Computed values

SCAN run on MoTaCN (P4/mmm) (remark: doubtful: it includes the strain energy of another functional's geometry) finished: formation enthalpy = -0.38 eV/atom
PBE+rVV10L run on TaVMoP3 (P-6) finished: formation enthalpy = -0.83 eV/atom
PET-OMAD-S (machine-learned potential) run on AuCu3-type ScIn3 (Pm-3m) finished: formation enthalpy = -0.37 eV/atom
optB88-vdW run on Pt2CuAl (P4/mmm) (remark: doubtful: it includes the strain energy of another functional's geometry) finished: formation enthalpy = -0.67 eV/atom
r2SCAN run on TiMoN (R3m) finished: formation enthalpy = -0.87 eV/atom
PET-MAD-S 1.6 (machine-learned potential) run on tantalum phosphide (P6_3/mmc) finished: formation enthalpy = -0.96 eV/atom
PBEsol run on TaWMoP3 (P3m1) finished: formation enthalpy = -0.75 eV/atom
optB88-vdW run on copper niobium sulfide (I-42m) (remark: doubtful: it includes the strain energy of another functional's geometry) finished: formation enthalpy = -0.64 eV/atom
PBE run on Ru3Al (Immm) (remark: doubtful: it includes the strain energy of another functional's geometry) finished: formation enthalpy = -0.13 eV/atom
rev-vdW-DF2 run on Pd2Cd3 (P-3m1) finished: formation enthalpy = -0.27 eV/atom
SCAN run on Li2PtCl6 (Fm-3m) (remark: doubtful: it includes the strain energy of another functional's geometry) finished: formation enthalpy = -1.13 eV/atom
PET-OMAD-S (machine-learned potential) run on Al3P2As (P3m1) finished: formation enthalpy = -0.52 eV/atom
PBEsol run on TiWIrCu (P4mm) finished: formation enthalpy = -0.15 eV/atom
r²SCAN+SOC run on Hf2CuAl (Fm-3m) (remark: doubtful: it includes the strain energy of another functional's geometry) finished: formation enthalpy = -0.22 eV/atom
PBEsol run on Al2PSb (P3m1) finished: formation enthalpy = -0.26 eV/atom
PET-OMAD-S (machine-learned potential) run on Ba2Mg4Bi3As (Cm) finished: formation enthalpy = -0.70 eV/atom